DFT results

* Pu₂Br₃F [#12]: r2SCAN+U average atomic basin volume of plutonium from Bader analysis 23.8 Å^3, average atomic basin volume of bromine from Bader analysis 36.2 Å^3, average atomic basin volume of fluorine from Bader analysis 12.9 Å^3
* Ga3PSe3 [Pmn21]: DFT-r2SCAN average atomic basin volume of gallium from Bader analysis 14.8 Å^3, average atomic basin volume of phosphorus from Bader analysis 26.1 Å^3, average atomic basin volume of selenium from Bader analysis 31.9 Å^3
* Ba₄InO [#63]: r2SCAN+rVV10 average atomic basin volume of barium from Bader analysis 35.2 Å^3, average atomic basin volume of indium from Bader analysis 61.9 Å^3, average atomic basin volume of oxygen from Bader analysis 16.2 Å^3
* CsHoCoSe₃ [#63]: r2SCAN+rVV10 average atomic basin volume of cesium from Bader analysis 37.1 Å^3, average atomic basin volume of holmium from Bader analysis 15.6 Å^3, average atomic basin volume of cobalt from Bader analysis 13.9 Å^3, average atomic basin volume of selenium from Bader analysis 35.6 Å^3